Simulation summary

* RbNiCl3 (P63/mmc): r2SCAN+U mean on site force constant (Rb) 17 N/m, mean on site force constant (Ni) 118 N/m, mean on site force constant (Cl) 66 N/m
* AuLaO₂ (No. 194): DFT (r2SCAN) mean on site force constant (La) 169 N/m, mean on site force constant (Au) 188 N/m, mean on site force constant (O) 167 N/m
* Pd₄Zr₂HfSb₄ (No. 121): DFT (r2SCAN) mean on site force constant (Hf) 174 N/m, mean on site force constant (Zr) 172 N/m, mean on site force constant (Pd) 146 N/m, mean on site force constant (Sb) 146 N/m
* SnSiO₃ (No. 148): r2SCAN+rVV10 mean on site force constant (Sn) 191 N/m, mean on site force constant (Si) 509 N/m, mean on site force constant (O) 311 N/m